DFT results

InGaZnO4 (amorphous), Zn atom (bonded to 3 O; to 4 O without the defect; 2.24 Å from the defect) at an O vacancy (charge 0; the missing O was bonded to 1 In, 1 Ga and 1 Zn; nearest metals In at 1.6 Å, Ga at 1.7 Å, Zn at 2.2 Å, Zn at 3.0 Å and Ga at 3.6 Å) by HSE06 on r²SCAN geometries (remark: such values missed their lab check; a learned potential made the glass) -> quadrupole coupling C_Q of ⁶⁷Zn 48.7 MHz